Calculated properties

HSE06 on r2SCAN geometries predicts that a Zn atom (bonded to 5 O; 2.43 Å from the defect) at interstitial H (charge +1; as a hydroxyl; nearest metals Zn at 2.3 Å, Zn at 2.4 Å, Zn at 2.5 Å, Ga at 2.8 Å and Zn at 2.8 Å) in amorphous mixed oxide of indium, gallium and zinc in the atomic proportions 1:3:6 (remark: such values missed their lab check; a learned potential made the glass) has a ⁶⁷Zn NQCC (C_Q) of -21.0 MHz.
LAK on r2SCAN geometries predicts that a Zn atom (bonded to 4 O; 3.49 Å from the defect) at an O vacancy holding two H (charge 0; as two H on metals; the missing O was bonded to 4 Zn; nearest metals Zn at 2.0 Å, Zn at 2.1 Å, Zn at 2.4 Å, Zn at 2.8 Å and Zn at 2.9 Å) in amorphous GaZnO_x (Ga/Zn = 1/5) (remark: such values missed their lab check; a learned potential made the glass; includes a lasting rearrangement of the glass) has a ⁶⁷Zn NQCC (C_Q) of -36.9 MHz.
HSE06 on r2SCAN geometries predicts that a Zn atom (bonded to 4 O; 3.28 Å from the defect) at interstitial H (charge -1; as H on metal; nearest metals Zn at 1.7 Å, Zn at 1.8 Å, Zn at 2.7 Å, Zn at 3.0 Å and Zn at 3.3 Å) in amorphous GaZnO_x (Ga/Zn = 1/2) (remark: such values missed their lab check; a learned potential made the glass; usually not the lowest form at this charge; includes a lasting rearrangement of the glass) has a ⁶⁷Zn NQCC (C_Q) of 13.4 MHz.
HSE06 on r2SCAN geometries predicts that a Zn atom (bonded to 5 O; to 4 O without the defect; 3.54 Å from the defect) at interstitial H (charge -1; as H on metal; nearest metals Ga at 1.6 Å, Zn at 2.1 Å, Ga at 2.9 Å, Zn at 3.0 Å and Zn at 3.3 Å) in amorphous Ga-Zn oxide (Ga:Zn = 1:1) (remark: such values missed their lab check; a learned potential made the glass; usually not the lowest form at this charge) has a ⁶⁷Zn NQCC (C_Q) of 14.9 MHz.